Calculated properties

Formula  Symmetry  Case  Theory  Remark  Result
digallium pentatelluride (Ga$_2$Te$_5$)  I4/m  -  r2SCAN+rVV10 and r2SCAN  -  strongest infrared line 101 cm-1; strongest infrared line's intensity 837 km/mol; total infrared intensity 1794 km/mol; highest polar longitudinal frequency 217 cm-1
Rb$_6$OBr$_4$  R-3c  holes  HSE06 + SOC  The holes are so heavy that they may hop rather than move in bands, which the calculation assumes  Seebeck coefficient at 600 K (doping 1e+18 per cm³) 816 μV/K; Seebeck coefficient at 600 K (doping 1e+19 per cm³) 617 μV/K; Seebeck coefficient at 600 K (doping 1e+20 per cm³) 418 μV/K; Seebeck coefficient at 600 K (doping 1e+21 per cm³) 216 μV/K
YCu$_2$Ge$_2$  I4/mmm  -  r2SCAN meta-GGA  -  resistivity at 300 K 14 μΩ cm
LaFeN2  P3121  -  r2SCAN meta-GGA  -  highest phonon frequency 707 cm-1; highest longitudinal phonon frequency at gamma 706 cm-1; mean phonon frequency 314 cm-1; Debye temperature of the mean phonon frequency 603 K; widest phonon gap 187 cm-1; zero point energy 58.5 meV/atom